Calculated properties

DFT-PBE run on ferroelectric orthorhombic zirconia finished: longest Zr bond length in the first coordination shell = 2.298 angstrom
DFT-PBEsol run on AgZr2 (#63) finished: electronic DOS in a window of about ±0.4 eV centered on the Fermi energy = 1.131 states/eV per atom